DFT results

| crystal | space group | method | imaginary part of the interband dielectric function at 0.5 eV | imaginary part of the interband dielectric function at 0.75 eV | imaginary part of the interband dielectric function at 1 eV | imaginary part of the interband dielectric function at 1.25 eV | imaginary part of the interband dielectric function at 1.5 eV | imaginary part of the interband dielectric function at 2 eV |
|---|---|---|---|---|---|---|---|---|
| Ni6Mg2C | Fm-3m | DFT-r2SCAN | 52 | 96 | 84 | 35 | 22 | 13 |